{"formula": "substitutional Ti on an Al site near the amorphous Al2O3/amorphous InGaZnO4 interface", "case": "1.3 Å into the amorphous Al2O3 from interface 1", "xc": "HSE06", "remark": "one site in one model; shallow levels aren't counted", "charge state stable throughout the band gap of amorphous InGaZnO4 [e]": 1}
{"formula": "substitutional C on an O site with added H near the amorphous HfO2/amorphous InGaZnO4 interface", "case": "3.1 Å into the amorphous InGaZnO4 from interface 1", "xc": "HISS", "remark": "one site in one model; shallow levels aren't counted; the passivant doesn't stay bonded at the defect; includes a wider rearrangement of the stack; its depth differs with its charge", "charge state stable throughout the band gap of amorphous InGaZnO4 [e]": 7}